r2SCAN run on indium zinc oxide (amorphous, 1 In per 3 Zn), Zn atom (bonded to 3 O; to 5 O without the defect; 1.85 Å from the defect) at an O vacancy holding one H (charge -1; as H on metal; the missing O was bonded to 1 In and 3 Zn; nearest metals In at 1.7 Å, Zn at 1.9 Å, Zn at 2.0 Å, Zn at 2.2 Å and Zn at 3.1 Å) (remark: such values missed their lab check; a learned potential made the glass; it may ionize in a larger cell; metals trap two of the electrons, and in HSE06 such forms are almost never as stable as charge +1) finished: quadrupole coupling C_Q of ⁶⁷Zn = 8.3 MHz, field-gradient asymmetry η = 0.89
r2SCAN run on gallium zinc oxide (amorphous, 1 Ga per 5 Zn), Zn atom (with a share of the trapped electrons; neighbours O at 1.95, 2.10 and 2.12 Å; nearest metal Zn at 2.51 Å; 2.79 Å from the defect) at interstitial H (charge -1; as a hydroxyl; nearest metals Zn at 2.4 Å, Zn at 2.4 Å, Zn at 2.5 Å, Ga at 2.6 Å and Zn at 2.8 Å) (remark: such values missed their lab check; a learned potential made the glass; metals trap two of the electrons, and in HSE06 such forms are almost never as stable as charge +1) finished: quadrupole coupling C_Q of ⁶⁷Zn = 18.6 MHz, field-gradient asymmetry η = 0.53
HSE06 on r²SCAN geometries run on gallium zinc oxide (amorphous, 1 Ga per 2 Zn), Zn atom (bonded to 5 O; 3.61 Å from the defect) at an O vacancy (charge 0; the missing O was bonded to 1 Ga and 2 Zn; nearest metals Ga at 1.5 Å, Zn at 1.5 Å, Zn at 2.1 Å, Ga at 3.2 Å and Zn at 3.4 Å) (remark: such values missed their lab check; a learned potential made the glass) finished: quadrupole coupling C_Q of ⁶⁷Zn = 13.0 MHz